EtOH adsorbed on Ge(110), with one H on each top Ge atom, coverage 0.74 per nm², intact; r2SCAN+rVV10 (remark: not checked against measurements); ΔE_ads (negative means binding) -0.26 eV
ClF3 adsorbed on H-terminated Si(110), with one H on each top Si atom, not dissociated, surface concentration 0.80E14 cm-2; r2SCAN+rVV10 (remark: not checked against measurements; at best metastable, as a reacted form is lower in r2SCAN+rVV10); ΔE_ads (negative means binding) -0.36 eV
Me2NH/RuO2(110) (clean surface), not dissociated, surface concentration 0.85E14 cm-2; r2SCAN+rVV10 (remark: this method missed its lab check; the slab's magnetism is unchecked; the slab's magnetism is probably much exaggerated); ΔE_ads (negative means binding) -2.37 eV
Al(CH3)2Cl adsorbed on (111)-oriented, Al/Sc-terminated Al3Sc after prior adsorption of 8.6 CH3 per nm², 1.16 nm² of surface per periodic cell; optB88-vdW//rev-vdW-DF2 (remark: the same calculation in rev-vdW-DF2 missed its lab check on clean surfaces); binding energy to the surface (negative if bound) -0.81 eV
Zn(C2H5)2(ad) on a Rh(111) slab preloaded with 1.9 acac ligands per nm², 1.57 nm² cell, acac: acetylacetonate; RPBE//rev-vdW-DF2 (remark: the same calculation in rev-vdW-DF2 missed its lab check on clean surfaces; an adsorbed state may be short-lived; only a state on top of the layer, and a chemisorbed one may have been missed; it may split as it lands); binding energy to the surface (negative if bound) 0.34 eV
RhCl3 adsorbed on the mixed aluminum/rhodium-terminated (110) face of RhAl already covered with 5.9 chlorine atoms per square nanometer, 1.01 nm² of surface per periodic cell; RPBE//rev-vdW-DF2 (remark: the same calculation in rev-vdW-DF2 missed its lab check on clean surfaces; an adsorbed state may be short-lived); binding energy to the surface (negative if bound) -1.18 eV
adsorbed Al(CH3)3 on Ru(0001) with preadsorbed Cl at 5.9 atoms/nm², 1.02 nm² of surface per periodic cell; r2SCAN+rVV10//rev-vdW-DF2 (remark: the same calculation in rev-vdW-DF2 missed its lab check on clean surfaces); binding energy to the surface (negative if bound) -1.48 eV
c-C(CCH2)CHCHCHCH on CoSi2(110) with mixed Co/Si termination; RPBE//rev-vdW-DF2 (remark: the same calculation in rev-vdW-DF2 missed its lab check); binding energy to the surface (negative if bound) -1.23 eV; formation energy with CH4(g) and H2(g) as reference states 9.61 eV
Mo(N(CH3)2)4 adsorbed on Si-terminated tetragonal MoSi2(112) precovered with 4.8 CH3 per nm², 1.65 nm² cell; rev-vdW-DF2 (remark: this method missed its lab check on clean surfaces); binding energy to the surface (negative if bound) -0.79 eV
SiH2Cl2 on the Si-terminated (110) surface of Mo3Si precovered with 17.7 Mo/nm², 1.35 nm² of surface per periodic cell; r2SCAN+rVV10//rev-vdW-DF2 (remark: the same calculation in rev-vdW-DF2 missed its lab check on clean surfaces; an adsorbed state may be short-lived; it may split as it lands); binding energy to the surface (negative if bound) -1.40 eV
SiH3Cl adsorbed on (111)-oriented, Ni/Si-terminated NiSi after prior adsorption of 8.6 CO per nm², 1.16 nm² of surface per periodic cell; r2SCAN+rVV10//rev-vdW-DF2 (remark: the same calculation in rev-vdW-DF2 missed its lab check on clean surfaces; the surface itself rearranges); binding energy to the surface (negative if bound) -0.43 eV; adsorption energy difference from the bare surface (positive if weaker) -0.06 eV
α-quartz SiO2(0001) with 9.7 F per nm² and adsorbed PH3, not dissociated, surface concentration 0.70E14 cm-2; r2SCAN+rVV10 (remark: not checked against measurements); ΔE_ads (negative means binding) -0.21 eV
Al(CH3)2Cl adsorbed on the N(CH3)2-precovered Al-terminated Al3Ta(110) surface (3.6 N(CH3)2/nm²), 1.4 nm² of surface per periodic cell; r2SCAN+rVV10//rev-vdW-DF2 (remark: the same calculation in rev-vdW-DF2 missed its lab check on clean surfaces); binding energy to the surface (negative if bound) -0.96 eV; adsorption energy difference from the bare surface (positive if weaker) 0.74 eV
InMe3 adsorbed on bare amorphous Al2O3, not dissociated, surface concentration 0.90E14 cm-2; r2SCAN+rVV10 (remark: not checked against measurements; partly dissociated, with a bond stretched by over 18%; one small patch, and a learned potential made the glass; at best metastable, as a reacted form is lower in r2SCAN+rVV10); ΔE_ads (negative means binding) -1.83 eV
EtOH adsorbed on bare β-Si3N4(10-10), not dissociated, surface concentration 0.76E14 cm-2; HSE06-D3//r2SCAN+rVV10 (remark: not checked against measurements; a bond of the surface opens); ΔE_ads (negative means binding) -2.08 eV
hexafluoroacetylacetone (enol) adsorbed on fluorinated bixbyite In2O3(111), with 3.4 bridging F per nm², not dissociated, surface concentration 0.56E14 cm-2; r2SCAN+rVV10 (remark: not checked against measurements; at best metastable, as a reacted form is lower in r2SCAN+rVV10; a bond of the surface opens); ΔE_ads (negative means binding) -1.57 eV
Cl* on Si-terminated IrSi(011) (b < a < c) pre-covered with 19.1 Ir nm⁻², 1.57 nm² of surface per periodic cell; r2SCAN+rVV10//rev-vdW-DF2 (remark: the same calculation in rev-vdW-DF2 missed its lab check on clean surfaces); binding energy to the surface (negative if bound) -3.38 eV; adsorption energy difference from the bare surface (positive if weaker) 0.42 eV
octafluorocyclobutane adsorbed on bare monoclinic HfO2(001), not dissociated, surface concentration 0.95E14 cm-2; r2SCAN+rVV10 (remark: not checked against measurements; the surface is metastable, as it has a lower form; a bond of the surface opens); ΔE_ads (negative means binding) -0.88 eV
NH-precovered Mo(321) (12.6 NH per nm²) with adsorbed MoO2Br2, 1.11 nm² of surface per periodic cell; rev-vdW-DF2 (remark: this method missed its lab check on clean surfaces; it may split as it lands; a ligand has nearly left the adsorbed molecule); binding energy to the surface (negative if bound) -3.64 eV
Ru(Me-amd)2(CO)2 adsorbed on Al-terminated RuAl(100) precovered with 4.3 C2H5 per nm², 1.61 nm² cell, Me-amd: N,N'-dimethylacetamidinate; RPBE//rev-vdW-DF2 (remark: the same calculation in rev-vdW-DF2 missed its lab check on clean surfaces); binding energy to the surface (negative if bound) 0.81 eV
PF3-precovered Ir(111) (2.9 PF3 per nm²) with adsorbed CH3CH2I, 1.03 nm² of surface per periodic cell; r2SCAN+rVV10//rev-vdW-DF2 (remark: the same calculation in rev-vdW-DF2 missed its lab check on clean surfaces); binding energy to the surface (negative if bound) -1.40 eV; adsorption energy difference from the bare surface (positive if weaker) 0.01 eV
SiH3Cl adsorbed on the mixed cobalt/silicon-terminated (100) face of CoSi already covered with 8.5 chlorine atoms per square nanometer, 1.17 nm² of surface per periodic cell; rev-vdW-DF2 (remark: this method missed its lab check on clean surfaces; the surface itself rearranges; an adsorbed state may be short-lived); binding energy to the surface (negative if bound) -0.28 eV
AlI3 adsorbed on Al/Ir-terminated IrAl(110) precovered with 15.6 Ir per nm², 1.02 nm² cell; RPBE//rev-vdW-DF2 (remark: the same calculation in rev-vdW-DF2 missed its lab check on clean surfaces; a bond is so stretched that an adsorbate may be little more than its pieces; an adsorbed state may be short-lived; it may split as it lands); binding energy to the surface (negative if bound) -1.90 eV
Si2Cl6 adsorbed on Si-terminated PtSi(011) (axes b < a < c) precovered with 3.8 PF3 per nm², 1.58 nm² of surface per periodic cell; RPBE//rev-vdW-DF2 (remark: the same calculation in rev-vdW-DF2 missed its lab check on clean surfaces; the layer has a lower arrangement that the search missed); binding energy to the surface (negative if bound) 0.36 eV; adsorption energy difference from the bare surface (positive if weaker) 0.01 eV